SrCaAu2Ga2 (P-3m1); r²SCAN; density of states within about 0.2 eV of the Fermi level 0.502 states/eV per atom
SnGe2 (P-3m1), +1% biaxial strain in the (0001) plane; r²SCAN; density of states within about 0.2 eV of the Fermi level 0.044 states/eV per atom; energy relative to the unstrained cell 2.246 meV/atom; mean in-plane stress, positive in tension 1.312 GPa